## beta-gallia (space group C2/m, no. 12), Be_Ga–V_Ga, charge -1, spin 1/2, on the Ga site with 4 O at a mean 1.84 Å and the Ga site with 6 O at a mean 2.00 Å, about C1 symmetry, nucleus: Ga with 6 O at 1.89 to 2.20 Å, 2.2 Å from the atom with the most spin
DD-PBE0 on HSE06 geometries results
remark: this charge is never the stable one; the ground state is unsure; the isotropic part lacks core polarization
isotropic hf interaction constant a of ⁶⁹Ga: -18.4 MHz
⁶⁹Ga anisotropic hyperfine parameter b (A∥ = a + 2b): 1.29 MHz

## wurtzite GaN (space group P63mc), Ir on Ga's site, charge 0, spin 1, about Cs symmetry, nucleus: Ga with 4 N at 1.93 to 1.96 Å, 3.2 Å from the atom with the most spin
HSE06 results
remark: the isotropic part lacks core polarization
isotropic hf interaction constant a of ⁶⁹Ga: -12.5 MHz
⁶⁹Ga anisotropic hyperfine parameter b (A∥ = a + 2b): 0.61 MHz

## zinc-blende gallium(III) phosphide (space group F-43m, no. 216), point defect P_Ga, charge -1, spin 1/2, about C3v symmetry, nucleus: Ga with 4 P at 2.35 to 2.36 Å, 6.93 Å from the atom with the most spin, mean of 3 alike
HSE06 results
remark: rough, as it's sensitive to the k-mesh; the isotropic part lacks core polarization
isotropic hf interaction constant a of ⁶⁹Ga: 22.0 MHz
⁶⁹Ga anisotropic hyperfine parameter b (A∥ = a + 2b): 1.03 MHz

## zinc-blende gallium(III) arsenide, C_As–V_As, charge +1, spin 1/2, about Cs symmetry, nucleus: Ga with 1 C at 1.98 Å and 2 As at 2.46 Å, 4.74 Å from the atom with the most spin
PBEsol on HSE06 geometries results
remark: this charge is never the stable one; the isotropic part lacks core polarization
isotropic hf interaction constant a of ⁶⁹Ga: 33.1 MHz
⁶⁹Ga anisotropic hyperfine parameter b (A∥ = a + 2b): 4.66 MHz